{"compound": "reaction Ru(cymene)(tmm)* + O* → Ru(cymene)* + CH2C(CH2)CH2O* on Ru(0001) precovered with 5.0 O per nm²", "system": "1.59 nm² cell, cymene: p-cymene, tmm: trimethylenemethane", "method": "RPBE//rev-vdW-DF2", "remark": "the clean surface's value is doubtful; DFT didn't follow the whole path; the clean surface's cell may differ in width; it binds differently on the clean surface", "energy of the transition state less that on the clean surface, both relative to the gas [eV]": 1.02}